| formula | system | method | remark | molecular adsorption energy, E(surface + molecule) − E(surface) − E(molecule) [eV] |
|---|---|---|---|---|
| bare (111) face of copper | bis(ethylcyclopentadienyl)ruthenium adsorbed on a full inhibitor layer of aniline (bound by aniline → C6H6N* + ½ H2; 5.4 per nm²), supercell area of 1.48 nm² | rev-vdW-DF2//r²SCAN+rVV10 | not checked against measurements | -0.42 |
| bare TiN(100) | MoO2Cl2 adsorbed on a full inhibitor layer of HCOOH (bound by HCOOH → CHO2* + ½ H2; 5.6 per nm²), 1.78 nm² cell | r²SCAN+rVV10 | not checked against measurements | -0.60 |
| amorphous SiO₂ film surface with an areal OH density of 4.1/nm² | tricarbonyl(1,3-cyclohexadiene)ruthenium adsorbed on a full inhibitor layer of acetic acid (bound by AcOH + OH* → C2H3O2* + H2O; 3.4 per nm²), less one molecule per cell,, supercell area of 1.45 nm² | r²SCAN+rVV10 | not checked against measurements; one patch of a glass that a learned potential made; the slab has a lower form | -0.70 |
| W(110) with a (2×1) array of threefold-coordinated O adatoms at a coverage of 0.5 ML | HfCl4 adsorbed, supercell area of 1.13 nm² | r²SCAN+rVV10 | not checked against measurements | -2.18 |
| bare (0001) face of ruthenium | tetrakis(dimethylamido)hafnium adsorbed on a full inhibitor layer of acetylacetone (enol) (bound by Hacac → C5H7O2* + ½ H2; 2.5 per nm²), less one molecule per cell,, supercell area of 1.57 nm² | rev-vdW-DF2//r²SCAN+rVV10 | not checked against measurements | -0.82 |
| amorphous Si3N4 with 4.3 NH2 and 4.3 NH per nm², carrying the product of Ru(chd)(CO)3 → Ru(chd)(CO)2* + CO | H2 adsorbed, supercell area of 1.16 nm² | r²SCAN+rVV10 | not checked against measurements; one patch of a glass that a learned potential made; the slab has a lower form | -0.19 |
| bare (110) face of molybdenum | bis(tert-butylimido)bis(dimethylamido)molybdenum adsorbed on a full inhibitor layer of (dimethylamino)trimethylsilane (bound by SiMe3(NMe2) → SiC5H14N* + ½ H2; 2.0 per nm²), supercell area of 1.54 nm² | optB88-vdW//r²SCAN+rVV10 | not checked against measurements; includes a rearrangement of the surface; the inhibitors move aside, over an unknown barrier | -1.24 |
| amorphous Al₂O₃ film surface with an areal OH density of 7.2/nm² | tricarbonyl(cycloheptatriene)molybdenum adsorbed on a full inhibitor layer of aniline (bound by aniline + OH* → C6H6N* + H2O; 4.5 per nm²), supercell area of 1.11 nm² | optB88-vdW//r²SCAN+rVV10 | not checked against measurements; one patch of a glass that a learned potential made; the slab has a lower form | -0.74 |